* amorphous oxide of Ga and Zn in the atomic ratio 2:1, Ga atom (bonded to 4 O at 1.81 to 1.88 Å) (the lower in coupling of 2 such), quenched, defect-free, sample ID 5: LAK on r2SCAN geometries (remark: such values missed their lab check; a learned potential made the glass) quadrupole interaction constant C_Q of the ⁷¹Ga nucleus 10.2 MHz
* amorphous Ga-Zn oxide (Ga:Zn = 5:1), Ga atom (bonded to 5 O; 3.22 Å from the defect) at an O vacancy (charge +2; the missing O was bonded to 3 Ga; nearest metals Ga at 1.7 Å, Ga at 2.4 Å, Ga at 2.7 Å, Ga at 2.9 Å and Ga at 3.2 Å): LAK on r2SCAN geometries (remark: such values missed their lab check; a learned potential made the glass) quadrupole interaction constant C_Q of the ⁷¹Ga nucleus 15.4 MHz
* amorphous oxide of In and Ga in the atomic ratio 1:5, Ga atom (bonded to 4 O; 4.00 Å from the defect) at an O vacancy with one H 4.1 Å away (charge +1; as H on metal; the missing O was bonded to 3 Ga; the metals nearest to the vacant site are Ga at 2.2 Å, Ga at 2.6 Å, Ga at 2.9 Å, Ga at 3.1 Å and Ga at 3.1 Å): DFT-r2SCAN (remark: such values missed their lab check; a learned potential made the glass) quadrupole interaction constant C_Q of the ⁷¹Ga nucleus 12.5 MHz, quadrupolar asymmetry parameter η$_Q$ 0.59